Computed values

Al2GaIn3N6 [P3m1], Ga_Al^{×} (site 2 of 2), 36-atom cell
functional: PBEsol
mean outward displacement of first-shell atoms from the defect site: 0.051 Å
maximum atomic displacement in the host lattice: 0.053 Å

Ge3Si4 [Cm], Si_Ge^{×} (site 3 of 6), 42-atom cell
functional: LDA
mean outward displacement of first-shell atoms from the defect site: -0.038 Å
maximum atomic displacement in the host lattice: 0.041 Å

HfWN2 [P3], neutral W-on-Hf antisite (6-fold site), 36-atom cell
functional: PBE
mean outward displacement of first-shell atoms from the defect site: -0.064 Å
maximum atomic displacement in the host lattice: 0.067 Å

CaV2O6 [C2/m], neutral O vacancy (site 3 of 3), 27-atom cell
functional: PBE
mean outward displacement of first-shell atoms from the defect site: 0.303 Å
maximum atomic displacement in the host lattice: 0.305 Å

ordered Ta0.75Nb0.25 [Fm-3m], Ta_Nb^{×}, 32-atom cell
functional: PBEsol
mean outward displacement of first-shell atoms from the defect site: 0.008 Å
maximum atomic displacement in the host lattice: 0.017 Å

ordered Ta0.5Nb0.5Ru3 [P4/mmm], V_Ta^{×}, 32-atom cell
functional: LDA
mean outward displacement of first-shell atoms from the defect site: -0.083 Å
maximum atomic displacement in the host lattice: 0.102 Å

HfN3TiZr [P3m1], V_N^{×} (next to 3 Ti and 3 Zr), 24-atom cell
functional: PBEsol
mean outward displacement of first-shell atoms from the defect site: 0.066 Å
maximum atomic displacement in the host lattice: 0.098 Å

Mo3WS8 [Imm2], neutral S vacancy (site 4 of 4), 24-atom cell
functional: r2SCAN+D3(BJ)
mean outward displacement of first-shell atoms from the defect site: -0.036 Å
maximum atomic displacement in the host lattice: 0.046 Å

Al2C3Zr5 [R-3m], Al_Zr^{×} (site 2 of 3), 30-atom cell
functional: PBEsol
mean outward displacement of first-shell atoms from the defect site: -0.009 Å
maximum atomic displacement in the host lattice: 0.082 Å

AlFe3H [Pm-3m], Al_Fe^{×}, 40-atom cell
functional: PBEsol
mean outward displacement of first-shell atoms from the defect site: 0.156 Å
maximum atomic displacement in the host lattice: 0.156 Å

NbTi3O8 [Cmmm], neutral Ti vacancy (site 2 of 2), 24-atom cell
functional: r²SCAN
mean outward displacement of first-shell atoms from the defect site: 0.138 Å
maximum atomic displacement in the host lattice: 0.183 Å

C2GeZnZr4 [P-6m2], V_Zn^{×}, 32-atom cell
functional: PBE
mean outward displacement of first-shell atoms from the defect site: -0.007 Å
maximum atomic displacement in the host lattice: 0.066 Å

antiperovskite CSc3Sn, V_Sn^{×}, 35-atom cell
functional: PBEsol
mean outward displacement of first-shell atoms from the defect site: 0.027 Å
maximum atomic displacement in the host lattice: 0.037 Å

beta-sodium disulfide, V_Na^{×} (site 1 of 2), under +1% of biaxial strain in the (0001) plane, 32-atom cell
functional: PBEsol
mean outward displacement of first-shell atoms from the defect site: 0.087 Å
maximum atomic displacement in the host lattice: 0.155 Å

SnSi4Ge5 [Cm], neutral Sn-on-Si antisite (site 4 of 4), 30-atom cell
functional: r²SCAN
mean outward displacement of first-shell atoms from the defect site: 0.173 Å
maximum atomic displacement in the host lattice: 0.178 Å

Sn2Si4C3Ge3 [P3m1], neutral Sn vacancy (4-fold site), 36-atom cell
functional: PBEsol
mean outward displacement of first-shell atoms from the defect site: 0.244 Å
maximum atomic displacement in the host lattice: 0.294 Å